crystal; symmetry; theory; density [g/cm3]
CsMnVO4; I-4; r²SCAN+U; 3.48